DFT-PBEsol gives the (10-10) facet of In6As3SbP2 (#157) (film 19.3 angstroms in thickness) a calculated smallest direct gap of 0.536 eV. HSE06@PBE predicts that a nanosheet of beta-GaS (3 ML) has a calculated smallest direct gap of 2.893 eV. In the lab, bulk GaS (hexagonal layered, P63/mmc) shows a smallest direct gap of 3.1 eV. HSE06@PBE predicts that a nanosheet of As2S3 (#2) (2 ML) has a calculated smallest direct gap of 2.926 eV. Experimentally, bulk As2S3 (phase not stated) has a smallest direct gap of 2.9 eV (single crystal, optical absorption and reflectivity). DFT-PBE gives InAlS3 (R3c) a calculated smallest direct gap of 1.735 eV.